Q: What does r2SCAN give for titanium substituted for silicon at the (112)[1-10] symmetrical tilt grain boundary in C11b-structured WSi2 (replacing the least crowded silicon atom, one solute atom for every 0.82 nm²) (remark: not checked against measurements)?
A: The segregation energy from a substitutional site in bulk WSi2 (negative if bound) is -0.37 eV.

Task: estimate the PBEsol result for S substituting for Si at the coincidence interface of tetragonal WSi2(110) with N-terminated TiN(111) (one solute atom per 0.71 nm², matched at 4:9 surface cells, rotated by 0.2°, TiN strained by 1.2% and 0.4%) (remark: not checked against measurements; an idealized interface, with no sites tried inside the TiN).
Answer: segregation energy from a substitutional site in bulk WSi2 (negative if bound) (most stable site) -1.56 eV